Al in place of Hf at the 180° domain wall on (010) in polar orthorhombic (Pca21) HfO2, with the tetragonal pattern kept and the polar layers in register, at -1% biaxial strain across the polar axis, charge -1, defect at (0, 0, 0) of the non-polar parent's cell, one defect per 53 Å² of wall; LDA on r2SCAN+rVV10 geometries (remark: not checked against measurements; uncorrected for its images' field, which can attract the wall); abs(ΔE) between the two domains 0.000 eV